Computed values

Lu2Ru3Fe3Si4 [P2/m] was studied in r2SCAN+rVV10, where its electronic DOS in a window of about ±0.4 eV centered on the Fermi energy equals 0.611 states/eV per atom, its spin polarisation of the electronic states near the Fermi level equals -40.32 % and its maximum site-projected spin moment equals 1.981 μB.
Within DFT-PBE, As4Ba2Co2OTi2 [I4/mmm] (+2.4% (001) biaxial strain) is found to have an electronic DOS in a window of about ±0.4 eV centered on the Fermi energy of 0.691 states/eV per atom, a spin polarisation of the electronic states near the Fermi level of 3.76 %, a maximum site-projected spin moment of 0.659 μB, a strain energy per atom of 10.96 meV atom⁻¹ and a mean in-plane stress σ∥ (positive = tensile) of 3.677 GPa.